{"compound": "InAl2P3", "space_group": "P3m1, trigonal", "system": "lattice fixed to that of InAl2As3", "method": "DFT-LDA", "bulk modulus [GPa]": 50}
{"compound": "δ-TaN", "space_group": "Fm-3m", "experiment": "TaN (phase not stated): bulk modulus 288 GPa", "method": "DFT-LDA", "bulk modulus [GPa]": 373}